{"formula": "Al3NiPt2Hf3", "sg": "P31m, No. 157", "case": "neutral nickel-on-platinum antisite, 27-atom supercell, referenced to the pure elements", "xc": "HSE06", "remark": "doubtful: it includes the strain energy of another functional's geometry", "formation energy [eV]": 1.54}
{"formula": "Cu4Ni4Rh", "sg": "I4/mmm, No. 139", "case": "(001) slab, 3.5 Å thin film", "xc": "WC", "work function φ [eV]": 4.83}
{"formula": "AlB2 (aluminum diboride)", "sg": "P6/mmm, No. 191", "case": "substitutional cobalt impurity at the aluminum site, substituted fraction x = 1/18", "xc": "r²SCAN", "spin polarization near EF [%]": -13.12, "maximum site-projected spin moment [Bohr magnetons]": 1.770}
{"formula": "MoBr3", "sg": "Pmmn", "case": "S substituting for Br (site 1 of 4), 1 in 24", "xc": "LDA", "calculated maximum gap around the Fermi energy [eV]": 0.338, "calculated gap between the highest occupied and lowest unoccupied levels [eV]": 0.338}
{"formula": "Cu3MoTe4", "sg": "P-43m, No. 215", "case": "neutral copper self-interstitial, 32-atom supercell, referenced to the pure elements", "xc": "HSE06", "remark": "doubtful: it includes the strain energy of another functional's geometry", "formation energy [eV]": 0.65}
{"formula": "Pt2Rh", "sg": "I4_1/amd, No. 141", "case": "(001) slab, 5.8 Å thin film", "xc": "r2SCAN+rVV10", "work function φ [eV]": 5.53}
{"formula": "Zn2Cd3SeTe4", "sg": "Imm2, No. 44", "case": "(100) slab, 8.8 Å thin film", "xc": "r²SCAN", "electron affinity (EA) [eV]": 3.64}
{"formula": "BeBr2 (beryllium bromide)", "sg": "Ibam, No. 72", "case": "substitutional selenium impurity at the bromine site, 25% Se doping", "xc": "r2SCAN+D3(BJ)", "cell parameter a [Å]": 5.119, "lattice parameter b [Å]": 10.72, "c lattice constant [Å]": 5.524, "average of the 2 shortest interatomic distances from the doping site [Å]": 2.193}